Calculations on R-Nb₂O₅ with r2SCAN with HSE06 band edges yield a p-type limit of E_F − E_V of 1.64 eV and an n-type doping limit below the CBM of 0.22 eV.
With r2SCAN+rVV10 with HSE06 band edges, we obtain for antiperovskite Sr₃BiN a p-type limit of E_F − E_V of 0.03 eV and an n-type doping limit below the CBM of -0.93 eV.
With r2SCAN with HSE06 band edges, we obtain for monoclinic Ag₂B₂SeS₃ [C2] a p-type limit of E_F − E_V of -0.05 eV and an n-type doping limit below the CBM of 1.75 eV.
Calculations on monoclinic Cu₃In₂GaSe₆ [C2] with r2SCAN with HSE06 band edges yield a p-type limit of E_F − E_V of -0.18 eV and an n-type doping limit below the CBM of 0.00 eV.
Calculations on orthorhombic Ag₂SnSeS₂ [Cmc2₁] with r2SCAN+rVV10 with HSE06 band edges yield a p-type limit of E_F − E_V of -0.09 eV.
Calculations on monoclinic Ag₂CdSiTe₂Se₂ [C2] with r2SCAN+rVV10 with HSE06 band edges yield a p-type limit of E_F − E_V of 0.31 eV and an n-type doping limit below the CBM of 0.57 eV.
With r2SCAN+rVV10 with HSE06 band edges, we obtain for tetragonal Ag₂CdSiTe₄ [I-42m] a p-type limit of E_F − E_V of 0.07 eV and an n-type doping limit below the CBM of 0.62 eV.
With r2SCAN with HSE06 band edges, we obtain for cubic Mg₃BiN [Pm-3m] a p-type limit of E_F − E_V of -0.07 eV and an n-type doping limit below the CBM of -0.33 eV.
With r2SCAN with HSE06 band edges, we obtain for double perovskite Sr₂MgMoO₆ [I4/m] (remark: only lower bounds) a p-type limit of E_F − E_V of 1.77 eV and an n-type doping limit below the CBM of -0.82 eV.
With r2SCAN with HSE06 band edges, we obtain for orthorhombic Sr₂LaGaO₅ [Fmmm] a p-type limit of E_F − E_V of 1.34 eV and an n-type doping limit below the CBM of 2.20 eV.
With r2SCAN with HSE06 band edges, we obtain for brookite TiO₂ [Pbca] a p-type limit of E_F − E_V of 1.65 eV and an n-type doping limit below the CBM of -0.44 eV.
With r2SCAN with HSE06 band edges, we obtain for orthorhombic Li₄GeO₄ [Cmcm] (remark: only lower bounds) a p-type limit of E_F − E_V of 0.93 eV and an n-type doping limit below the CBM of 1.54 eV.
Calculations on tetragonal AgCuCdSiS₄ [I-4] with r2SCAN with HSE06 band edges (remark: only lower bounds) yield a p-type limit of E_F − E_V of 0.49 eV and an n-type doping limit below the CBM of 0.93 eV.
With r2SCAN with HSE06 band edges, we obtain for cubic AlN [Fm-3m] a p-type limit of E_F − E_V of 0.38 eV and an n-type doping limit below the CBM of 2.28 eV.
Calculations on Ruddlesden–Popper Sr₃Ti₂O₇ with r2SCAN with HSE06 band edges yield a p-type limit of E_F − E_V of 1.29 eV and an n-type doping limit below the CBM of -1.34 eV.
Calculations on orthorhombic K₂AuP [Cmcm] with r2SCAN+rVV10 with HSE06 band edges yield a p-type limit of E_F − E_V of -0.59 eV and an n-type doping limit below the CBM of -0.41 eV.